Simulation summary

According to PW91, AsCa2Hg2Sb (P4mm, no. 99) has a calculated electronic band gap of 0.00 eV.
According to DFT-PBE, VNbCN (P-6m2) has a density of electronic states g(E) within roughly 0.2 eV on either side of the Fermi level of 0.529 states/eV per atom and an average band velocity magnitude at EF of 4.551 10⁵ m/s.
According to PET-OMat-S (machine-learned potential), O6PdSr2Te (I4/m, no. 87) (remark: without LO-TO splitting) has a top zone-centre optical mode of 627 cm-1.
At the DFT-PBEsol level, O2Ti (P3_121, no. 152) (biaxially strained by +1.2% in the (0001) plane) shows an a-axis length of 5.781 Å, a lattice parameter c of 6.174 Å, a volumetric mass density of 2.227 g/cm^3, a mean nearest-neighbour (NN) spacing of 1.811 Å, a minimum distance from Ti to its nearest neighbors of 1.811 Å and a longest Ti–neighbour distance in the first coordination sphere of 1.811 Å. Experiment gives unstrained O2Ti (rutile, P42/mnm) a density of 4.2 g/cm³.
At the DFT-PBEsol level, AsCsI2Sr2 (P-6m2, no. 187) shows an average electron effective mass of 0.26 m_0.
According to DFT-PBEsol, cubic K2SiF6 (Fm-3m) has a static dielectric constant of 5.7.
At the HSE06@PBE level, CaP2Zn2 (P-3m1, no. 164) shows a calculated electronic band gap of 1.58 eV.
According to DFT-PBEsol, NbRu2Ta (P4mm, no. 99) (P = 4 GPa) (remark: doubtful: the average over energy may be far from the value at the Fermi level itself, and can even change the other way) has a density of electronic states g(E) within roughly 0.4 eV on either side of the Fermi level of 0.856 states/eV per atom.
According to DFT-PBEsol, Co3Fe (Pm-3m, no. 221) (with the lattice vectors of Pt3Fe) (remark: without LO-TO splitting) has a top zone-centre optical mode of 139 cm-1.
At the PBE+D3(BJ) level, NbPtSe4 (P2/m) (at 1 GPa) shows a density of electronic states g(E) within roughly 0.2 eV on either side of the Fermi level of 0.626 states/eV per atom.
According to GLLB-SC, AsBeLi (P4/nmm, no. 129) (+2% strain along the [100] axis, no transverse cell relaxation) has an average electron effective mass of 0.34 m_0.
At the DFT-PBE level, BiClSe (Pnma, no. 62) (P = 4.5 GPa) (remark: without LO-TO splitting) shows a top zone-centre optical mode of 218 cm-1.
At the GW (G0W0 from PBE) level, CO2 (P3121) shows a calculated electronic band gap of 9.09 eV.
At the DFT-r2SCAN level, SnSi2O6 (C222) shows a volume per atom of 16.1 Å3/atom.
At the DFT-PBE level, Ge2Ni3PtSi2 (P4mm, no. 99) (biaxially strained by -3% in the (001) plane) shows a density of electronic states g(E) within roughly 0.2 eV on either side of the Fermi level of 0.320 states/eV per atom, an energy relative to the unstrained structure of 19.35 meV/atom and a direction-averaged in-plane stress σip (positive for tension) of -7.989 GPa.
According to PET-MAD-S 1.6 (machine-learned potential), AlB2-type YB2 (P6/mmm) (+1% biaxial strain in the (0001) plane) (remark: without LO-TO splitting) has a top zone-centre optical mode of 566 cm-1.